CH2CH(CH)O(ads) → CH2CH(C)O(ads) + H(ads) on the Rh(211) surface / r²SCAN+rVV10//rev-vdW-DF2 (remark: not checked against measurements; the slab's lower magnetic state isn't used) / reaction energy E_rxn, non-interacting separate adsorbates -0.45 eV
monoclinic HfO2 [P21/c], Si on Hf's site next to interstitial N, charge +2, C1 symmetry, local vibrational mode: the highest of 4 / RPBE at r²SCAN's lattice (remark: its lab check passed, but had no case like this) / harmonic vibrational wavenumber 1292 cm⁻¹
single gas-phase pair of neutral H and Mo atoms, lowest-energy electronic solution found, head-on encounter, energy as ECM / scalar-relativistic Hartree-Fock (remark: not checked against measurements) / distance of closest approach r0 at E = 1000 eV 0.1851 angstrom / distance of closest approach r0 at E = 3000 eV 0.0986 angstrom
the gas-phase dissociation WF3(NH2) → WF3 + NH2 / B2GP-PLYP-D3(BJ)//ωB97X-D3(BJ) (remark: not checked against measurements; a ground state's spin is unsure) / dissociation energy at 0 K 3.84 eV
GaN:Mg,O (rock salt, Mg cation fraction 8.33%, O anion fraction 8.33%), fully relaxed, single Ga44Mg4N44O4 SQS / DFT (PBEsol) (remark: the same calculation in HSE06 missed its lab check) / calculated VBM–CBM gap (counting any defect levels) 0.8 eV
FeB-type hafnium monosilicide [#62], J ⟂ [01-1] within the (011) surface plane, single crystal, Fuchs-Sondheimer-type diffuse surfaces with p = 0 / r²SCAN + a Boltzmann size-effect model (remark: not checked against measurements; its bulk resistivity comes from a calculation that missed its lab check) / resistivity of a 5 nm wide square wire at 295 K 84.5 μΩ-cm / resistivity of a 10 nm wide square wire at 295 K 51.5 μΩ-cm / resistivity of a 20 nm wide square wire at 295 K 34.5 μΩ-cm
methyl-terminated OSG (SiCOH) with Me/Si = 1.0 (Si22C22O33H66 cell), one triplet O2 molecule, transition state at a single cell's bottleneck: centre to nearest atom of the empty glass 1.5 Å, shortest guest–glass separation O···H 2.47 Å / r²SCAN+rVV10 (remark: the glass is a bond-switching model; the search can miss sites where the gas takes an electron or reacts; the gas only turns or shifts at the saddle; the top is approximate, as no saddle converged) / harmonic vibrational frequency of the guest's highest mode with the glass atoms frozen 1630 cm⁻¹ / rigid-host harmonic frequency ω of guest mode 2 (in descending order of frequency) 140 cm⁻¹ / guest harm. vib. freq. (3rd highest, glass fixed) 110 cm⁻¹ / guest harm. vib. freq. (4th highest, glass fixed) 110 cm⁻¹ / guest harm. vib. freq. (5th highest, glass fixed) 90 cm⁻¹
N on O's site in amorphous In-Ga-Zn oxide (In:Ga:Zn = 1:3:2), at an O site originally bonded to Ga at 1.85 Å, Ga at 1.87 Å, Ga at 1.89 Å / HISS (remark: a learned potential made the glass; not checked against measurements, and a related check on crystals missed; a single hole may be bound too weakly; one site in one model) / E_CBM - E(0/+1) 1.88 eV / E_CBM - E(−1/0) 1.76 eV / E(0/+1) - E_VBM 1.80 eV / E(−1/0) - E_VBM 1.93 eV
vacancy-compensated Gd-doped Pca2₁ Hf0.5Zr0.5O2, Gd on 6.25% of cation sites and vacancies on 1.56% of O sites, zero external stress, one Hf15Zr15Gd2O63 SQS supercell, one domain, index 1 for the long axis and 3 for the polar axis, pointing along P relative to fluorite / r²SCAN+rVV10 (remark: not checked against measurements) / elastic constant C44 87 GPa / elastic constant C55 82 GPa / elastic constant C66 117 GPa
a-InGaZnO4 (cooling rate 270 K/ps), Ga atom (bonded to 4 O; 3.61 Å from the defect) at an O vacancy (charge +2; the missing O was bonded to 1 In, 1 Ga and 2 Zn; nearest metals Ga at 2.2 Å, In at 2.4 Å, Zn at 2.7 Å, Zn at 2.9 Å and Ga at 3.3 Å) / DFT (r2SCAN) (remark: not checked against measurements; a learned potential made the glass; without the cell's charged background, about 0.2 eV higher per unit of positive charge; with the core hole its sign may differ) / initial-state Ga 1s core-level binding energy shift relative to the Ga average in the defect-free film -0.25 eV / initial-state chemical shift of the Ga 1s XPS binding energy from the same atom's defect-free value -0.12 eV
an O vacancy with added H near the interface of amorphous SiO2 on amorphous InGaZnO4, 1.6 Å into the amorphous SiO2 from interface 1 / hybrid DFT (HSE06) (remark: one site in one model; shallow levels aren't counted; the passivant doesn't stay bonded at the defect) / only stable charge state within the gap of amorphous InGaZnO4 3 e
C54-titanium disilicide, migration of the Ru_Ti–V_Ti pair, path: the lowest for long-range travel along one line / RPBE (remark: not checked against measurements) / diffusion barrier 3.97 eV
the gas-phase dissociation SiH2ClBr → SiHClBr + H / r²SCAN-D4//ωB97X-D3(BJ) (remark: not checked against measurements) / dissociation energy at 0 K 3.63 eV
monoclinic ZrO2 [P21/c], Ti on Zr's site, charge -2, spin 1, about C1 symmetry, nucleus: O with 2 Zr at 1.98 to 2.06 Å and 1 Ti at 2.15 Å, 2.15 Å from the atom with the most spin / DD-PBE0 on HSE06 geometries / isotropic hyperfine parameter a for ¹⁷O 3.21 MHz / anisotropic ¹⁷O hyperfine coupling constant b (A∥ = a + 2b) 0.32 MHz / ¹⁷O quadrupole coupling constant -0.56 MHz / Voronoi spin population of the atom 0.039 electrons
lone manganese adatom on suspended monolayer 1H-WSe2 with a tungsten monovacancy, adsorbed from above / r²SCAN+rVV10 (remark: this method missed its lab check) / out-of-plane position relative to the sheet center plane 0.06 angstrom
amorphous SiO2 surface with a coverage of 4.1 OH/nm², etch step (*O)2SiF2 + Cl2(g) → (*O)SiClF2 + *OCl (Cl2 breaking the Si-O back bond; once the site has reacted with 1 HF), fourfold-coordinated Si, initially 1.57/1.58 Å from its F neighbors and 1.61/1.61 Å from its O neighbors, 1.61 Å bond dissociates, 1.45 nm² simulation cell / r²SCAN+rVV10 (remark: one patch of a glass that a learned potential made; one site of one small amorphous model; the surface is metastable, as it has a lower form) / Si-Cl distance at the transition state (a bond that the reaction forms) 2.75 Å / O-Cl distance at the transition state (a bond that the reaction forms) 1.90 Å / TS bond distance of the Cl–Cl bond cleaved in the reaction 2.31 angstrom / silicon–oxygen separation in the transition state for the bond that breaks 2.98 angstrom